DFT results

Compound  System  Method  Remark  Newly formed Ge–Si bond distance in the final state [angstrom]  Newly formed H–Si bond distance in the final state [angstrom]
clean Si(001)-2×1  reaction Ge2H6(g) → Ge2H5* + H* (dissociative adsorption) at facing atoms of two dimer rows (bare Si and bare Si), 2.36 nm² cell  r2SCAN+rVV10  a state with two lone dangling bonds may have a lower, spin-polarized form  2.38  1.49